First-principles data

tetragonal ordered Ta2.5Nb0.5Mn2 [P4/mmm]
functional: r²SCAN
reflectivity for light of wavelength 450 nm: 58 %
reflectivity for light of wavelength 550 nm: 57 %
reflectivity for light of wavelength 633 nm: 57 %
reflectivity for light of wavelength 650 nm: 57 %

tetragonal ScNbRu2 [P4/mmm]
functional: r²SCAN
reflectivity for light of wavelength 450 nm: 58 %
reflectivity for light of wavelength 550 nm: 59 %
reflectivity for light of wavelength 633 nm: 58 %
reflectivity for light of wavelength 650 nm: 58 %

Mg14CuSb [P-6m2]
functional: r²SCAN
reflectivity for light of wavelength 450 nm: 84 %
reflectivity for light of wavelength 550 nm: 84 %
reflectivity for light of wavelength 633 nm: 84 %
reflectivity for light of wavelength 650 nm: 83 %

Sc2HfRh3Si3 [Amm2]
functional: r²SCAN
reflectivity for light of wavelength 450 nm: 47 %
reflectivity for light of wavelength 550 nm: 46 %
reflectivity for light of wavelength 633 nm: 47 %
reflectivity for light of wavelength 650 nm: 48 %

orthorhombic NbMoGe [Pnma]
functional: r²SCAN
reflectivity for light of wavelength 450 nm: 51 %
reflectivity for light of wavelength 550 nm: 54 %
reflectivity for light of wavelength 633 nm: 54 %
reflectivity for light of wavelength 650 nm: 54 %

hexagonal Mg2Ni3Ir [P63/mmc]
functional: r²SCAN
reflectivity for light of wavelength 450 nm: 56 %
reflectivity for light of wavelength 550 nm: 59 %
reflectivity for light of wavelength 633 nm: 62 %
reflectivity for light of wavelength 650 nm: 62 %

monoclinic Hf3Rh2Pd2 [C2/m]
functional: r²SCAN
reflectivity for light of wavelength 450 nm: 46 %
reflectivity for light of wavelength 550 nm: 47 %
reflectivity for light of wavelength 633 nm: 48 %
reflectivity for light of wavelength 650 nm: 48 %

orthorhombic Y6Rh5Pt [Cmmm]
functional: r²SCAN
reflectivity for light of wavelength 450 nm: 32 %
reflectivity for light of wavelength 550 nm: 45 %
reflectivity for light of wavelength 633 nm: 57 %
reflectivity for light of wavelength 650 nm: 60 %

hexagonal ordered Hf0.75Zr0.25N [P63/mmc]
functional: r²SCAN
reflectivity for light of wavelength 450 nm: 66 %
reflectivity for light of wavelength 550 nm: 72 %
reflectivity for light of wavelength 633 nm: 76 %
reflectivity for light of wavelength 650 nm: 76 %

orthorhombic Ta3WTe2S6 [Imm2]
functional: r2SCAN+rVV10
reflectivity for light of wavelength 450 nm: 33 %
reflectivity for light of wavelength 550 nm: 32 %
reflectivity for light of wavelength 633 nm: 28 %
reflectivity for light of wavelength 650 nm: 28 %

MgZrIrPt [I-4m2]
functional: r²SCAN
reflectivity for light of wavelength 450 nm: 45 %
reflectivity for light of wavelength 550 nm: 48 %
reflectivity for light of wavelength 633 nm: 59 %
reflectivity for light of wavelength 650 nm: 61 %

monoclinic Y4PtAsSe2 [P2/m]
functional: r²SCAN
reflectivity for light of wavelength 450 nm: 32 %
reflectivity for light of wavelength 550 nm: 27 %
reflectivity for light of wavelength 633 nm: 19 %
reflectivity for light of wavelength 650 nm: 18 %

triclinic Ag2Au3Sn2 [P-1]
functional: r²SCAN
reflectivity for light of wavelength 450 nm: 65 %
reflectivity for light of wavelength 550 nm: 66 %
reflectivity for light of wavelength 633 nm: 66 %
reflectivity for light of wavelength 650 nm: 66 %

monoclinic Sc6SiTe3S2 [C2/m]
functional: r²SCAN
reflectivity for light of wavelength 450 nm: 31 %
reflectivity for light of wavelength 550 nm: 35 %
reflectivity for light of wavelength 633 nm: 39 %
reflectivity for light of wavelength 650 nm: 40 %

orthorhombic HfRuSn [Pnma]
functional: r²SCAN
reflectivity for light of wavelength 450 nm: 47 %
reflectivity for light of wavelength 550 nm: 50 %
reflectivity for light of wavelength 633 nm: 51 %
reflectivity for light of wavelength 650 nm: 51 %

tetragonal ordered CaMg0.5Zn1.5Ag2 [P-4m2]
functional: r²SCAN
reflectivity for light of wavelength 450 nm: 80 %
reflectivity for light of wavelength 550 nm: 82 %
reflectivity for light of wavelength 633 nm: 83 %
reflectivity for light of wavelength 650 nm: 83 %

tetragonal BaTiSe2S [P4/mmm]
functional: r2SCAN+rVV10
reflectivity for light of wavelength 450 nm: 41 %
reflectivity for light of wavelength 550 nm: 57 %
reflectivity for light of wavelength 633 nm: 57 %
reflectivity for light of wavelength 650 nm: 56 %

hexagonal Mg3RhAu2Ga3 [P-62m]
functional: r²SCAN
reflectivity for light of wavelength 450 nm: 49 %
reflectivity for light of wavelength 550 nm: 64 %
reflectivity for light of wavelength 633 nm: 72 %
reflectivity for light of wavelength 650 nm: 72 %

orthorhombic TmNiAl2 [Cmcm]
functional: r²SCAN
reflectivity for light of wavelength 450 nm: 54 %
reflectivity for light of wavelength 550 nm: 53 %
reflectivity for light of wavelength 633 nm: 57 %
reflectivity for light of wavelength 650 nm: 57 %

ScCoIr2B2 [Cmmm]
functional: r²SCAN
reflectivity for light of wavelength 450 nm: 49 %
reflectivity for light of wavelength 550 nm: 53 %
reflectivity for light of wavelength 633 nm: 52 %
reflectivity for light of wavelength 650 nm: 53 %

tetragonal ScCoIrB2 [I-4m2]
functional: r²SCAN
reflectivity for light of wavelength 450 nm: 48 %
reflectivity for light of wavelength 550 nm: 53 %
reflectivity for light of wavelength 633 nm: 51 %
reflectivity for light of wavelength 650 nm: 51 %

tetragonal TiPdCu [I4mm]
functional: r²SCAN
reflectivity for light of wavelength 450 nm: 49 %
reflectivity for light of wavelength 550 nm: 44 %
reflectivity for light of wavelength 633 nm: 46 %
reflectivity for light of wavelength 650 nm: 46 %

hexagonal Y3Mg3CuZnAl [P-6]
functional: r²SCAN
reflectivity for light of wavelength 450 nm: 56 %
reflectivity for light of wavelength 550 nm: 67 %
reflectivity for light of wavelength 633 nm: 67 %
reflectivity for light of wavelength 650 nm: 66 %

hexagonal Ca2PdCuSb2 [P-6m2]
functional: r²SCAN
reflectivity for light of wavelength 450 nm: 41 %
reflectivity for light of wavelength 550 nm: 40 %
reflectivity for light of wavelength 633 nm: 41 %
reflectivity for light of wavelength 650 nm: 41 %

monoclinic Ba3Zn2Ga3 [C2/m]
functional: r²SCAN
reflectivity for light of wavelength 450 nm: 39 %
reflectivity for light of wavelength 550 nm: 51 %
reflectivity for light of wavelength 633 nm: 59 %
reflectivity for light of wavelength 650 nm: 60 %

tetragonal SrLa4In5 [P4/mmm]
functional: r²SCAN
reflectivity for light of wavelength 450 nm: 59 %
reflectivity for light of wavelength 550 nm: 62 %
reflectivity for light of wavelength 633 nm: 60 %
reflectivity for light of wavelength 650 nm: 59 %

cubic NbVWRu [F-43m]
functional: r²SCAN
reflectivity for light of wavelength 450 nm: 63 %
reflectivity for light of wavelength 550 nm: 60 %
reflectivity for light of wavelength 633 nm: 63 %
reflectivity for light of wavelength 650 nm: 65 %

monoclinic Mg4CuGa [C2/c]
functional: r²SCAN
reflectivity for light of wavelength 450 nm: 79 %
reflectivity for light of wavelength 550 nm: 79 %
reflectivity for light of wavelength 633 nm: 77 %
reflectivity for light of wavelength 650 nm: 77 %

tetragonal Ti4Mn3Au [P4/mmm]
functional: r²SCAN
reflectivity for light of wavelength 450 nm: 52 %
reflectivity for light of wavelength 550 nm: 55 %
reflectivity for light of wavelength 633 nm: 52 %
reflectivity for light of wavelength 650 nm: 53 %

monoclinic LaMg9Pd3 [C2/m]
functional: r²SCAN
reflectivity for light of wavelength 450 nm: 56 %
reflectivity for light of wavelength 550 nm: 70 %
reflectivity for light of wavelength 633 nm: 70 %
reflectivity for light of wavelength 650 nm: 70 %

SrPt3Si2 [P63/mmc]
functional: r²SCAN
reflectivity for light of wavelength 450 nm: 40 %
reflectivity for light of wavelength 550 nm: 60 %
reflectivity for light of wavelength 633 nm: 60 %
reflectivity for light of wavelength 650 nm: 63 %

cubic Ba2Sr6IrPt [Fm-3m]
functional: r²SCAN
reflectivity for light of wavelength 450 nm: 44 %
reflectivity for light of wavelength 550 nm: 51 %
reflectivity for light of wavelength 633 nm: 45 %
reflectivity for light of wavelength 650 nm: 45 %